First-principles data

Within PET-OMat-S (machine-learned potential), Pt3Ni2In (space group P4/mmm) is found to have a lowest zone-center optical phonon frequency (negative if imaginary) of 62.02 1/cm.
Within r²SCAN, the strontium copper oxide SrCu2O2 (space group I4_1/amd) (ε_biax = +0.5% in the (001) plane) is found to have a lowest zone-center optical phonon frequency (negative if imaginary) of 54.64 1/cm, an average lattice thermal conductivity at 300 K of 2.691 W/mK, a lattice contribution to the thermal conductivity normal to the c axis at 300 K of 2.515 W/mK, a lattice thermal conductivity κL along c at 300 K of 3.042 W/mK and an average κL at 300 K (isotopically pure) of 2.706 W/mK.